DFT results

PBEsol+D3(BJ)+U predicts that a 2D sheet of In2BrI (remark: doubtful) has an EA of 5.25 eV.
r²SCAN predicts that a 2D sheet of In2Si2P3Br3 (with the lattice vectors of Al2Si2P3Br3) (remark: doubtful) has an EA of 4.05 eV.
PBEsol gives a 2D sheet of InSiTe3 an EA of 4.37 eV.
PBEsol gives a 2D sheet of GeBiSbTe4 (remark: doubtful) an EA of 4.78 eV.